r2SCAN+rVV10 gives CsLuI2Cl2 (space group P2/c) a cell volume per atom of 41 Å3/atom.